Sn2Pb6Se2AsTe5 [R3m, no. 160], middle pair by TM => theoretical widest gap near the Fermi level 0.392 eV, theoretical gap between filled and empty levels 0.000 eV
AlGaMg3N4 [Cc, no. 9] by MN12-SX => theoretical widest gap near the Fermi level 3.513 eV, theoretical gap between filled and empty levels 3.513 eV
Ba2WO3F4 [Cc], Br substituting for O (site 3 of 3), 1 in 12 by PBEsol => theoretical widest gap near the Fermi level 3.399 eV, theoretical gap between filled and empty levels 0.157 eV
In2Ga3AlSb6 [P-4m2], Tl substituting for In, 25% Tl by HSE06 => theoretical widest gap near the Fermi level 0.455 eV, theoretical gap between filled and empty levels 0.455 eV
CsVF3 [Pm-3m], neutral Cs vacancy, 40-atom cell by r2SCAN => theoretical widest gap near the Fermi level 2.690 eV, theoretical gap between filled and empty levels 0.000 eV
2H-CuAlO2 [P63/mmc], Te substituting for Al, 1 in 8 by PBEsol => theoretical widest gap near the Fermi level 1.414 eV, theoretical gap between filled and empty levels 0.000 eV
Y2C3N6 [C2/m, no. 12], C-site As (As_C) (site 2 of 2), 1 in 9 by HSE06 => theoretical widest gap near the Fermi level 1.566 eV, theoretical gap between filled and empty levels 1.566 eV, net spin moment of the cell 1 μB, largest spin moment on one atom 0.267 μB
Ga2Mg3GeO8 [Cm, no. 8], neutral O monovacancy (V_O) (site 1 of 8), 28-atom cell by HSE06 => theoretical widest gap near the Fermi level 2.834 eV, theoretical gap between filled and empty levels 2.834 eV
stibnite (Sb2S3), Sb-site Co (Co_Sb) (5-fold site), 1 in 16 by HSE06 => theoretical widest gap near the Fermi level 1.566 eV, theoretical gap between filled and empty levels 1.566 eV; vs expt.: undoped Sb2S3 (Pnma): band gap 1.62 eV
ZnHg5S6 [P3m1, no. 156], neutral S monovacancy (V_S) (site 6 of 6), 36-atom cell by HSE06 => theoretical widest gap near the Fermi level 1.139 eV, theoretical gap between filled and empty levels 1.139 eV
CdSiN2 [Pna2_1, no. 33], N-site P (P_N) (site 2 of 2), 1 in 16 by r2SCAN+rVV10 => theoretical widest gap near the Fermi level 1.427 eV, theoretical gap between filled and empty levels 1.427 eV
Ag5LaBa2S6 [C2/m, no. 12], S-site O (O_S) (next to 5 Ag), 1 in 12 by r2SCAN => theoretical widest gap near the Fermi level 1.670 eV, theoretical gap between filled and empty levels 1.670 eV